DFT results

With MEAM (force field), we obtain for CoCu (P2/m) a mean atomic volume of 11.6 Å^3/atom.
With DFT-PBE, we obtain for MgHf2N3I (P4/mmm) a lattice parameter a of 3.169 Å and a c-axis length of 10.61 Å.